First-principles data

RuSbP (Pmn21) by HSEsol => computed direct band gap 1.319 eV, harmonic mean of the directional hole effective masses 0.666 m0
orthorhombic Bi2ZnCaBa (#36), (100) facet, d_slab = 7.1 Å by r²SCAN => computed direct band gap 0.473 eV
monoclinic MgSiPAs (#9), (010) facet, d_slab = 4.1 Å by SCAN => computed direct band gap 1.612 eV
monoclinic WZnO4 (#14), (010) facet, d_slab = 9.3 Å by WC => computed direct band gap 2.978 eV
tetragonal CdSe (#136), (001) facet, d_slab = 8.6 Å by HISS => computed direct band gap 2.732 eV; vs observed: bulk CdSe (α, P63mc): band gap = 1.74 eV (298 K)
monoclinic TiBaO3 (#15), (001) facet, d_slab = 5.9 Å by r²SCAN => computed direct band gap 4.255 eV; vs observed: bulk TiBaO3 (tetragonal, P4mm): smallest direct gap = 3.13 eV (single crystal, 298 K, from k^2 extrapolation, optical absorption edge)
orthorhombic Ca2CdAsBi (#36), (100) facet, d_slab = 8.9 Å by HSE06 => computed direct band gap 0.589 eV
orthorhombic BSe (#42), two-dimensional (2D) nanosheet, 2 layers thick by GW (G0W0 from r2SCAN) (remark: doubtful: the result may owe much to the strain of another method's geometry) => computed direct band gap 4.533 eV
trigonal AlSiO3 (#162), (10-10) facet, d_slab = 8.2 Å by HSE06 => computed direct band gap 5.109 eV
rhombohedral ZnHg3CdTe5 (#160) by HSE06 => computed direct band gap 0.418 eV
PbGe2Br6 (C2/m) by HISS => computed direct band gap 3.369 eV
ScAl5N6 (P31m), (10-10) surface, 9.6 Å film by HISS => computed direct band gap 4.999 eV
LaAuS2 (Pmma), (001) surface, 11.5 Å film by HISS => computed direct band gap 1.863 eV
trigonal ZnMgS2 (#156) by GW (G0W0 from r2SCAN) => computed direct band gap 4.124 eV
cubic VKCl6 (#216), (110) facet, d_slab = 17.0 Å by r²SCAN => computed direct band gap 0.970 eV
NaGeBiTe3 (P3m1), (11-20) surface, 10.8 Å film by rVV10 => computed direct band gap 0.808 eV